Calculated properties

At the r2SCAN+D3(BJ) level, N substituting for S (site 1 of 2) in YCuS2 (P212121) (1 in 16) (remark: doubtful: the moment doesn't fit the electron count, so bands are partly filled on this k-mesh) shows a net spin moment of the cell of 0.744 μB and a largest spin moment on one atom of 0.129 μB.
At the N12 level, a neutral phosphorus vacancy defect (site 1 of 4) in Ga4BNP4 (Cm, monoclinic) (30-site supercell) (remark: doubtful: the moment doesn't fit the electron count, so bands are partly filled on this k-mesh) shows a net spin moment of the cell of 0.778 μB and a largest spin moment on one atom of 0.157 μB.
At the HSE06 level, a neutral gold vacancy defect in CoAuAgSn2 (P3m1, trigonal) (30-site supercell) (remark: doubtful) shows a net spin moment of the cell of 6.748 μB.
At the r2SCAN level, Ru substituting for Sn in rutile SnO2 (P42/mnm) (1 in 8) shows a net spin moment of the cell of 2 μB.
At the optB86b-vdW level, bismuth substituting for zinc in orthorhombic ZnSiN2 (Pna21, orthorhombic) (1/8 substitution) shows a net spin moment of the cell of 0.999 μB and a largest spin moment on one atom of 0.404 μB.
According to r2SCAN, arsenic substituting for selenium (next to 2 Cd and 4 Mg) in Mg2Cd4S3Se3 (P2/m, monoclinic) (1/6 substitution) (remark: doubtful) has a net spin moment of the cell of 0.334 μB and a largest spin moment on one atom of 0.093 μB.
At the r2SCAN level, nickel substituting for iridium in NaBaIrH6 (F-43m, cubic) (1/4 substitution) shows a net spin moment of the cell of 1 μB and a largest spin moment on one atom of 0.408 μB.
According to vdW-DF2, zirconium substituting for barium (6-fold site) in gurimite (Ba3V2O8) (with 8.33% zirconium) has a net spin moment of the cell of 2 μB.
According to Hartree-Fock, chlorine substituting for oxygen in LaVO4 (I41/a, tetragonal) (with 6.25% chlorine) has a net spin moment of the cell of 1 μB and a largest spin moment on one atom of 0.854 μB.
According to r2SCAN, Mo substituting for Ta in Ta2O5 (Cmmm) (25% Mo) has a net spin moment of the cell of 1 μB.
According to LDA, a neutral scandium vacancy defect in MgScAlO4 (Imma, orthorhombic) (28-site supercell) has a net spin moment of the cell of 3 μB and a largest spin moment on one atom of 0.343 μB.
At the PBEsol level, rhenium substituting for magnesium in wurtzite MgTe (1/24 substitution) shows a net spin moment of the cell of 5 μB and a largest spin moment on one atom of 3.097 μB.
At the PBEsol+D3 level, a neutral Na-on-Sn antisite (6-fold site) in KNaSn2Cl6 (R3) (30-atom cell) shows a net spin moment of the cell of 0.985 μB and a largest spin moment on one atom of 0.232 μB.
According to r2SCAN, a neutral oxygen vacancy defect (next to 1 Ca, 1 Mn and 1 W) in Ca2MnWO6 (P21/c, monoclinic) (40-site supercell) (remark: not the ground state; doubtful) has a net spin moment of the cell of 18 μB.
According to r2SCAN+D3(BJ), mercury substituting for thallium in NaTl2AlF6 (Fm-3m, cubic) (1/8 substitution) has a net spin moment of the cell of 1 μB and a largest spin moment on one atom of 0.555 μB.
According to mTASK, platinum substituting for gold in LaAuS2 (R-3m, rhombohedral) (1/7 substitution) has a net spin moment of the cell of 1.001 μB and a largest spin moment on one atom of 0.628 μB.
According to r2SCAN+D3(BJ), silver substituting for tin in 4H-SnS2 (1/8 substitution) (remark: doubtful: the moment doesn't fit the electron count, so bands are partly filled on this k-mesh) has a net spin moment of the cell of 0.800 μB and a largest spin moment on one atom of 0.146 μB.
At the PBEsol level, a neutral lead vacancy defect in AgPbBr3 (Pm, monoclinic) (35-site supercell) (remark: doubtful) shows a net spin moment of the cell of 0.324 μB and a largest spin moment on one atom of 0.030 μB.
At the r2SCAN level, a neutral lead vacancy defect (site 1 of 3) in ordered PbS0.25Se0.75 (Pmm2, orthorhombic) (32-site supercell) (remark: doubtful) shows a net spin moment of the cell of 0.000 μB.
At the LDA level, aluminum substituting for mercury in CuHgF5 (P-1, triclinic) (1/4 substitution) (remark: doubtful: the run may have ended in a false, metastable or unconverged electronic or spin state) shows a net spin moment of the cell of 0.000 μB and a largest spin moment on one atom of 0.000 μB.
At the PBEsol level, neutral interstitial hydrogen in Ba3Se2Po (P-3m1, trigonal) (24-site supercell) (remark: doubtful: the moment doesn't fit the electron count, so bands are partly filled on this k-mesh) shows a net spin moment of the cell of 0.778 μB and a largest spin moment on one atom of 0.248 μB.
According to PBEsol, N substituting for O (site 3 of 3) in BeV2O6 (C2) (8.33% N) has a net spin moment of the cell of 1 μB and a largest spin moment on one atom of 0.559 μB.
According to WC, rhenium substituting for germanium in ZrGeO4 (I41/a, tetragonal) (1/8 substitution) has a net spin moment of the cell of 1 μB and a largest spin moment on one atom of 0.650 μB.
At the PBEsol level, a neutral Ga-on-Cr antisite in Zn2Cr3GaSe8 (R-3m) (28-atom cell) (remark: not the ground state) shows a net spin moment of the cell of 14.95 μB and a largest spin moment on one atom of 2.858 μB.